the RPA on a reaction (on r2SCAN's orbitals, with some energies from r2SCAN) gives CuS2 (space group Pa-3) (remark: from its rivals) a mean voltage with Li down to 0.05 V by the RPA of 1.96 V.